First-principles data

Crystal & Symmetry & System & Method & Remark & Result \\
\hline
ScNiNO & Pmmm & $\mathrm{H_{i}}^{0}$ center, supercell of 32 atoms & vdW-DF2 & - & density of states within about 0.4 eV of the Fermi energy 0.315 states/eV per atom; net spin magnetization integrated over the cell 0.068 μ_B; max. atomic spin moment m$_{s}$ 1.145 μ_B \\
Cd$_{3}$Zn$_{2}$S$_{5}$ & C2 & (100) face, slab thickness = 17.9 Å & LDA & - & ionization energy 6.0 eV \\
Sn2GeSSe5 & Cm & - & LDA & - & formation energy -0.3 eV per atom \\
Mo2AsS2 & P21/m & (110) surface, 11.2 Å film & r²SCAN & - & density of states within about 0.2 eV of the Fermi energy 0.488 states/eV per atom \\
Ge3Si & Pmm2 & (010) surface, 6.5 Å film, hydrogen-capped & HSE12s & - & ionization energy 4.9 eV \\
Ti$_{3}$GeC & Cmcm & - & PBEsol & - & density of states within about 0.2 eV of the Fermi energy 0.609 states/eV per atom; G$_{VRH}$ 106.3 GPa; VRH Young's modulus 263.6 GPa; Hill-averaged Poisson ratio 0.240; isotropic aggregate V$_{P}$ 7.448 km s⁻¹; polycrystalline transverse sound velocity 4.358 km s⁻¹ \\
Co$_{5}$Ni$_{3}$ & Cmmm & - & EAM (force field) & - & volume 11 Å3/atom \\
La$_{2}$FeMoCu$_{2}$Al$_{10}$ & C2 & - & HSE06 & doubtful & magnetization M 0.1 μ_B/atom \\
LiCaUF8 & I-4 & - & PBEsol & - & max. atomic spin moment m$_{s}$ 0.855 μ_B \\
Cs$_{2}$TaF$_{2}$Br$_{4}$ & C2/m & $\mathrm{V_{F}}^{0}$ center, supercell of 36 atoms & PBEsol & - & density of states within about 0.4 eV of the Fermi energy 0.391 states/eV per atom \\
Mg2Cd2S3Te & P3m1 & (11-20) surface, 4.2 Å film & HSE06 & - & computed band gap E$_{g}$ 3.6 eV \\
CrNi5 & P4/mmm & - & LDA & doubtful: it includes the strain energy of another functional's geometry & formation energy 0.0 eV per atom \\
Zr$_{4}$Ag & I4/mmm & $\mathrm{Zr_{i}}^{0}$ center, supercell of 25 atoms & r²SCAN & - & displacement d$_{max}$ of the most displaced host atom 1.069 Å \\
Ni3Sb & Pm-3n & Pb substituting for Sb, 1 in 8 & PBEsol & - & density of states within about 0.4 eV of the Fermi energy 1.232 states/eV per atom \\
Sc2VFeO6 & P21/c & - & GAM & doubtful: it includes the strain energy of another functional's geometry & formation energy -2.2 eV per atom \\
Sc$_{5}$TiAs$_{6}$ & C2/m & (010) face, slab thickness = 17.0 Å & HSE06 & doubtful: it includes the strain energy of another functional's geometry & surface energy per unit area 1.4 J/m^2 \\
TiW$_{7}$ & P4/mmm & - & HISS & - & density of states within about 0.4 eV of the Fermi energy 0.331 states/eV per atom \\
Ge$_{2}$SnClF$_{7}$ & Cm & - & HSE06 & doubtful: it includes the strain energy of another functional's geometry & formation energy -2.1 eV per atom \\
BaSrCu2O3 & P-1 & - & r2SCANh & doubtful: it includes the strain energy of another functional's geometry & mixing energy relative to Ba$_{2}$Cu$_{2}$O$_{3}$ and Sr$_{2}$Cu$_{2}$O$_{3}$ in the C2/m structure 11.08 meV per atom \\
LaSnO & - & thin film exposing the (100) face, ~10 Å thick, indexed on the ordered crystal's axes, outermost La replaced by Gd & PBEsol+U & - & near-E$_{F}$ spin polarization -0.28 %; max. atomic spin moment m$_{s}$ 6.892 μ_B \\
Ba$_{3}$Sr$_{3}$Sn$_{2}$O$_{2}$ & R$\bar{3}$m & - & OFR2 & - & formation energy -1.6 eV per atom \\
NbV$_{5}$W$_{4}$ & P4/mmm & (110) face, slab thickness = 8.6 Å & PBEsol & - & E$_{vac}$ − E$_{F}$ 4.8 eV \\
La$_{2}$PtNi$_{4}$Sb$_{3}$ & C222 & $\mathrm{Sn_{Sb}}$ center (5-fold site), 1 of 9 replaced & PBEsol & - & density of states within about 0.4 eV of the Fermi energy 0.719 states/eV per atom \\
Mg$_{3}$CuAl$_{3}$Ge$_{2}$ & P$\bar{6}$2m & (10$\bar{1}$0) face, slab thickness = 17.4 Å & HSE06 & doubtful: it includes the strain energy of another functional's geometry & surface energy per unit area 0.8 J/m^2 \\